{"formula": "TaV2N", "sg": "C2/m", "case": "(001) surface, 11.2 Å film", "xc": "GGA-PBEsol", "workfunction [eV]": 3.65}
{"formula": "Ba2SrAg", "sg": "Pnma", "case": "(010) surface, 11.1 Å film", "xc": "r2SCAN+SOC", "workfunction [eV]": 2.33}
{"formula": "Hf6In2S", "sg": "Fm-3m", "case": "(111) surface, 10.5 Å film", "xc": "HSE", "workfunction [eV]": 4.09}
{"formula": "La5NS4 (100) surface", "sg": "R-3m", "case": "film 13.6 angstroms in thickness", "xc": "HSE", "workfunction [eV]": 3.47}
{"formula": "P3Tc2", "case": "film with its surfaces parallel to the (100) planes, around 10 Å in thickness", "xc": "GGA-PBEsol", "workfunction [eV]": 5.11}
{"formula": "AgCuGeSe3 (010) surface", "sg": "Cc", "case": "film 6.0 angstroms in thickness", "xc": "r2SCAN+D3(BJ)", "workfunction [eV]": 5.40}
{"formula": "CaP2Zr (11-20) surface", "sg": "R3m", "case": "film 9.4 angstroms in thickness", "xc": "DFT-LDA", "workfunction [eV]": 4.20}
{"formula": "Rh5Al", "sg": "Cmmm", "case": "(100) surface, 11.3 Å film", "xc": "r2SCAN+SOC", "workfunction [eV]": 4.91}